Calculated properties

the 180° domain wall on (010) in polar orthorhombic (Pca21) Hf0.5Zr0.5O2 (with the tetragonal pattern reversed and the polar layers in register, which is locally Pbca, cations ordered in planes that alternate along c, at -2% biaxial strain across the polar axis) was studied in r2SCAN+rVV10, where its mean bond length of Hf (inside a domain) equals 2.126 Å, its mean bond length of Zr (inside a domain) equals 2.142 Å, its mean bond length of Hf (at the wall) equals 2.125 Å, its mean bond length of Zr (at the wall) equals 2.140 Å, its mean bond length of Hf (at the moving wall's transition state) equals 2.164 Å and its mean bond length of Zr (at the moving wall's transition state) equals 2.175 Å.
Within r2SCAN+rVV10, the 180° domain wall on (100) in polar orthorhombic (Pca21) HfO2 (with the tetragonal pattern reversed and the polar layers in register) is found to have a mean bond length of Hf (inside a domain) of 2.143 Å, a mean bond length of Hf (at the wall) of 2.151 Å and a mean bond length of Hf (at the moving wall's transition state) of 2.173 Å.